DFT results

Ti(CH₃)Cl₃ on CH₃CH(CH₂)CH₃-covered, Al-terminated Al₃Ti(110) (CH₃CH(CH₂)CH₃ coverage 3.6 nm⁻²), 1.4 nm² cell by rev-vdW-DF2 => intra-adsorbate Ti–C bond length 2.04 Å, intra-adsorbate C–H bond length 1.10 Å, longest titanium-chlorine bond length in the adsorbate 2.22 Å
fluorinated wurtzite ZnO(10-10), with 11.9 F per nm², surface F atom (bonded to Si of the adsorbate; 0.1 Å above the adsorbate-free surface's top heavy atom) beside reacted SiH2Cl2 (split into ClFH2Si (with F from the slab, with no bond to the surface) and Cl (on Zn)), coverage 0.75 per nm² by HSE06 ΔSCF on r²SCAN+rVV10 geometries (remark: its lab check passed, but had no case like this; the surface is metastable, as it has a lower form; other products may be lower) => EB(F 1s) (adsorbate-free surface E_vac = 0, calibrated to one experimental line) 692.99 eV
clean Ta(110) surface after uptake of 13.0 O atoms/nm², 0.92 nm² cell by RPBE//r²SCAN+rVV10 (remark: r2SCAN+rVV10 missed its lab check on level shifts) => Φ 4.63 eV, change in work function from the unmodified surface 0.00 eV
α-cristobalite SiO₂ (101) with a trimethylsiloxy grafting density of 2.4 nm⁻² and a surface OH density of 2.4 nm⁻², C atom (in COS; bonded to O and S, and to C of the surface) of reacted COS (turned into C2H3OS (with CH3 from the slab, on Si)), coverage 0.61 per nm² by PBEsol ΔSCF on r²SCAN+rVV10 geometries (remark: its lab check passed, but had no case like this; one of several forms of this termination; other products may be lower; less sure, as electrons probably drifted into a level that the hole pulls down) => EB(C 1s) (adsorbate-free surface E_vac = 0, calibrated to one experimental line) 292.56 eV
theta-Al₂O₃, O-site F, on the O site with 3 Al neighbours at a mean 1.79 Å, net spin 1 μB at charge 0 and 0 μB at charge -1, in a metastable form at charge -1 by r²SCAN (remark: one charge is never the lowest (negative U)) => mass-weighted lattice relaxation ΔQ between the 0 and -1 charge states 2.93 amu^½ Å, maximum atomic displacement between charge states 0 and -1 0.48 Å
initially bare monoclinic WO3(001), after adsorbing 5.5 HF per nm², 1.08 nm² cell by r²SCAN+rVV10 => no. of broken back bonds (whole cell) 0
*N₂O → *N₂ + *O on Rh(111) predosed with chlorine to 6.0 atoms nm⁻², 1.01 nm² cell by harmonic transition-state theory on rev-vdW-DF2 (remark: this method missed its lab check on clean surfaces' barriers) => log10 k_fwd (s⁻¹) at 200 °C 7.5, log10 k_fwd (s⁻¹) at 300 °C 8.3, log10 k_fwd (s⁻¹) at 400 °C 8.8, common logarithm of the rate constant of the back reaction in s⁻¹ per site, at 300 °C and unit coverages -9.1, log10(sr) at 300 °C, with sr the reactive sticking coefficient without blocking by the layer -2.9
rutile GeO2 (space group P42/mnm), Be on Ge's site by DD-RSH-CAM (remark: a further charge may be stable) => highest stable defect charge state 0.00 e, lowest charge state that is stable -2 e
the reaction MoO2I2* → MoOI2* + O* on Mo(321) precovered with 7.2 CH3 per nm², 1.11 nm² cell by harmonic transition-state theory on r²SCAN+rVV10//rev-vdW-DF2 (remark: the same calculation in rev-vdW-DF2 missed its lab check on clean surfaces' barriers; the layer rearranges into a higher form than its reference, and a lower one may exist; the saddle has no imaginary mode on a rigid slab; the search may have missed a lower arrangement of the layer; may be too fast, as any rise to the separated fragments isn't counted) => log10 k_fwd (s⁻¹) at 200 °C 7.2, log10 k_fwd (s⁻¹) at 300 °C 8.1, log10 k_fwd (s⁻¹) at 400 °C 8.7
HfO2 (space group Pca21), La on Hf's site next to Ta on Hf's site, charge +1, spin 1/2, about C1 symmetry, nucleus: O with 1 O at 2.07 Å and 4 Hf at 2.19 to 2.32 Å, 2.07 Å from the atom with the most spin by r²SCAN on HSE06 geometries (remark: a lower, rearranged state exists; the electron may be partly the host's own) => ¹⁷O nuclear quadrupole coupling e²Qq/h -5.92 MHz, local spin population from Voronoi analysis 0.384 electrons
reaction 2 Ti(N(CH3)2)2Cl2(g) + 4 SiH2I2(g) → TiSi2(s) + TiCl4(g) + 2 SiI4(g) + 4 CH3NCH2(g) + 6 H2(g) by rev-vdW-DF2 (remark: this method missed its lab check, putting depositions too far uphill) => electronic contribution to the reaction energy 5.48 eV, Gibbs free energy of reaction at 200 °C and 1 bar partial pressure of each gas 0.81 eV, Gibbs free energy of reaction at 300 °C and 1 bar partial pressure of each gas 0.01 eV, Gibbs free energy of reaction at 400 °C and 1 bar partial pressure of each gas -0.80 eV
MeCp adsorbed on Ir(100) by optB88-vdW//rev-vdW-DF2 (remark: the same calculation in rev-vdW-DF2 missed its lab check) => formation energy ΔEf with respect to gaseous CH₄ and H₂ 3.42 eV
monoclinic Ga₂O₃, complex formed by Ga-site Mg and O-site C, charge 0, spin 1/2, on the O site with 3 Ga at a mean 1.91 Å and the Ga site with 6 O at a mean 2.00 Å, about C1 symmetry, nucleus: O with 1 C at 1.42 Å and 2 Ga at 1.91 to 2.17 Å, 1.42 Å from the atom with the most spin by HSE06 => Np↑ − Np↓ in the atom's PAW sphere 0.095 electrons
clean Au(111) surface after uptake of 10.3 F atoms/nm², reaction F(g) → F(surface), 0.87 nm² cell by RPBE//r²SCAN+rVV10 (remark: r2SCAN+rVV10 missed its lab check; a rebuilt layer, which a real surface needn't reach) => average reaction energy from zero to this coverage -2.31 eV
cubic C (space group Fd3̄m), C on an interstitial site at the Shockley partial with a 90° angle between Burgers vector and dislocation line, Burgers vector 1/6⟨112⟩, line along ⟨110⟩, glide plane (111), core structure: glide set, with the double-period reconstruction, one defect per 10.1 Å of line by r²SCAN (remark: this method missed its lab check in Si) => Eb to the dislocation (q = 0, Eb > 0 attractive) 7.32 eV, Eb to the dislocation (q = +1, Eb > 0 attractive) 7.56 eV, Eb to the dislocation (q = -1, Eb > 0 attractive) 8.23 eV
amorphous InGaZnO4 with 6.9 OH per nm², band of the bend of OH bonded to Ga and In (mixed with the bend of NH bonded to C and Si; the lower in wavenumber of 2 such; one mode per cell) at the reacting site before the step O-SiH2(NHtBu)* + H2O → O-SiH2(OH)* + tBuNH2 (earlier: SiH2(NHtBu)2 binds at O-H and loses NHtBu as tBuNH2), 1.2 nm² cell by PBEsol (remark: such values missed their lab check in r2SCAN+rVV10; one small patch, and a learned potential made the glass) => wave number (harmonic) 682 1/cm
non-crystalline In-Zn oxide of metal composition In:Zn = 1:2, Zn atom (bonded to 4 O at 1.96 to 2.03 Å), defect-free, quenched sample 5 by r²SCAN (remark: such values missed their lab check; a learned potential made the glass) => zinc-67 quadrupolar coupling C_Q 21.0 MHz, electric field gradient asymmetry parameter 0.24
slab model of the orthorhombic Pca21 HfO₂ (001) surface (free-standing, 6 cation layers), polar axis c, 1×2 cell, with 2 × (OH⁻ added on the positive face and H⁺ added on the negative face), doped with 1 Ca for Hf and 1 O vacancy per 52 Å² cell, dopants in the middle layers by r²SCAN+rVV10 (remark: not checked against measurements; includes a lasting rearrangement of the host) => minimum distance r_min from Ca to the O vacancy site 4.16 Å, mean Δ(bond vector) far from dopants 0.06 Å
initially bare 4H-SiC(11-20), after adsorbing 14.9 HCl per nm², removal of one surface atom as SiCl4(g), 1.07 nm² cell by RPBE//r²SCAN+rVV10 (remark: not checked against measurements; a rebuilt layer, which a real surface needn't reach; an upper bound) => removal energy at the easiest site found, with any ligands taken from the surface 2.21 eV
decomposition of SiH₃CH₃* to CH₃* + SiH₃* on t-MoSi₂(112) with Si termination and a precoverage of 16.9 F/nm², 1.24 nm² cell by optB88-vdW//rev-vdW-DF2 (remark: the same calculation in rev-vdW-DF2 missed its lab check on clean surfaces' barriers; the layer has a lower arrangement that the search missed; the surface itself rearranges; the layer rearranges into a higher form than its reference, and a lower one may exist; may include a further rebuilding of the surface; the clean surface was searched harder than the layer; it binds differently on the clean surface) => TS energy shift, covered minus clean surface, gas-referenced 2.12 eV
aqueous conversion of [TiO(C2H4O2)(OH)2]²⁻ (distorted square pyramidal, singlet, ligand bound by 2 alcohol O) to [TiO(C2H5O2)(OH)3]²⁻ (square pyramidal, singlet, ligand bound by 1 alcohol O, protonated at alcohol O), balanced by liquid water; ligand, in any protonation state: ethylene glycol by LC-ωPBE-D3(BJ)/SMD//B3LYP-D4 with no outer waters (remark: not checked against measurements) => standard Gibbs energy change (ΔG°, 25 °C) 12.5 kJ/mol
metal–insulator–metal stack of o-Hf₀.₅Zr₀.₅O₂ with W(001) as both electrodes, O atom (bonded to 2 W at 2.05 to 2.18 Å and 2 Hf at 2.14 to 2.21 Å; 3.9 Å from the defect's centre; 1.6 Å into the orthorhombic Hf0.5Zr0.5O2 from the electrode's outer plane that the polarization points towards) at F on O's site (2.1 Å into the orthorhombic Hf0.5Zr0.5O2 from the electrode's outer plane that the polarization points towards) in a stack by r²SCAN (remark: one small model of the interface) => ground-state Bader charge of O -1.32 e, electron accumulation on the atom upon its core ionization, counted over bands within approx. 1 eV of the Fermi level -0.02
rutile SnO₂, vanadium in an interstitial position, in the lowest form on its migration path by r²SCAN (remark: the supercell may bias an open shell's anisotropy; not checked against measurements) => minimum principal component of the elastic dipole tensor, charge state +4, Fermi level at the valence band maximum (positive for expansion) 10.3 eV, middle eigenvalue of the elastic dipole tensor, charge state +4, EF at the valence band maximum (positive for lattice expansion) 11.7 eV, largest principal value of the elastic dipole tensor in charge state +4 with the Fermi level at the VBM (positive for lattice expansion) 20.5 eV
pristine (110) face of RuO₂, ordered monolayer of the thiol C12H26S (R-SH → RS* + H*, R = dodecyl, H* on a surface anion), 3.4 molecules per nm², 2 per cell by rev-vdW-DF2 (remark: r2SCAN+rVV10's magnetism here may be an artefact; without spin, though the layer may be magnetic) => N_gauche in the tails 0 per cell, number of adsorbate–surface bonds averaged over the molecules 1 per molecule, average distance from the adsorbate's S to the surface Ru atoms it is bonded to 2.33 Å
Fe(001)/P4mm-KNbO₃(001)/Fe(001) junction in short circuit, 17 cation planes thick, ending in NbO2, bcc Fe strained to fit the film, abrupt single-domain model by LDA on r²SCAN+rVV10 geometries (remark: not checked against measurements; sensitive to the k-mesh; carriers spilled into the film in r2SCAN+rVV10, so barriers and fields reflect a pinned band edge, not the interface) => electric field in the film perpendicular to the interfaces (positive in the polarisation direction) -1.9 MV/cm
polar orthorhombic (Pca21) HfO2 with Ba on 6.25% of the cation sites and Nb on 12.5% of the cation sites, stress-free, one quasi-random Hf26Nb4Ba2O64 cell, uniform polarization reversal through the tetragonal structure by LDA (remark: not checked against measurements) => polarization switching barrier 49.7 meV per formula unit, energy of the switched state relative to the initial state, with the dopant sites unchanged -18.1 meV per formula unit, c-axis spontaneous polarization, half the polarization change on switching 57.1 μC/cm²
amorphous In-Ga-Zn-O (In:Ga:Zn = 3:2:1), O atom (bonded to 3 In and 1 Ga; 2.73 Å from the defect) at an O vacancy holding two H (charge 0; as two H on metals; the missing O was bonded to 2 In and 1 Ga; nearest metals Ga at 2.0 Å, In at 2.0 Å, In at 2.2 Å, Ga at 3.2 Å and Ga at 3.4 Å) by HSE06 on r²SCAN geometries (remark: such values missed their lab check; a learned potential made the glass) => ¹⁷O quadrupole coupling constant (C_Q) 2.74 MHz
Wulff shape of hexagonal (P-3m1) La2O3, with water at a chemical potential of -1.0 eV from a free molecule's energy at 0 K, built from the faces (0001), (01-11), (10-10), (10-11), (11-20) by r²SCAN+rVV10 (remark: not checked against measurements) => contribution of (0001) facets to the total surface area 1 %, contribution of (101̄0) facets to the total surface area 26 %, contribution of (011̄1) facets to the total surface area 39 %, contribution of (101̄1) facets to the total surface area 34 %, contribution of (112̄0) facets to the total surface area 0.0 %
cubic BN (F-43m) doped with Cd on 3.12% of the B sites (2.7×10²¹ cm⁻³), periodic array of neutral dopants, at the undoped r2SCAN lattice, no spin-orbit coupling by r²SCAN (remark: not checked against measurements; the valence band edge is ill-defined) => calculated band-centre energy of the second-lowest minority-spin gap-state band, referenced to the VBM 0.75 eV, calculated minimum of the second-lowest minority-spin dopant-induced band in the gap relative to the valence band maximum 0.65 eV, calculated upper edge of the second-lowest minority-channel impurity band within the gap, above the valence-band edge 0.88 eV, band filling of the second-lowest minority-channel impurity band inside the gap 51 %, Cd share of the second-lowest minority-spin impurity band in the gap 20 %, site-projected weight on the neighbors of Cd (second in-gap impurity band from the bottom, minority spin) 42 %
Pd (space group Fm-3m), Ar migration by the interstitial mechanism, at rest Ar takes a site of Pd and pushes that atom out by r²SCAN (remark: not checked against measurements; run without spin, though r2SCAN would give the crystal moments; the small cell strains the interstitial, raising its energy; the small cell strains the saddle, raising its energy; a lower path may have been missed; reaching this path from the most stable site may cost more) => migration barrier for 3D diffusion without ZPE correction 0.24 eV, activation barrier for 3D migration including zero-point vibrational energy 0.24 eV
MgO (space group Fm-3m), B on Mg's site next to B on Mg's site, charge +1, spin 1/2, about C2 symmetry by DD-PBE0 on HSE06 geometries (remark: this charge is never the stable one) => total spin-up minus spin-down population of the B atoms 0.61 electrons, total spin-up minus spin-down population of the Mg atoms 0.02 electrons, total spin-up minus spin-down population of the O atoms 0.37 electrons
non-crystalline Ga-Zn oxide of metal composition Ga:Zn = 1:5, Zn atom (bonded to 4 O at 1.90 to 2.00 Å), defect-free, quenched sample 7 by r²SCAN (remark: such values missed their lab check; a learned potential made the glass) => zinc-67 quadrupolar coupling C_Q -11.5 MHz, electric field gradient asymmetry parameter 0.86